{"compound": "TiO2(B)", "space_group": "C2/m", "system": "+1% uniaxial strain along [010]", "method": "Buckingham (force field)", "elastic strain energy [meV/atom]": 1.096, "uniaxial stress σ (positive in tension) [GPa]": 2.898}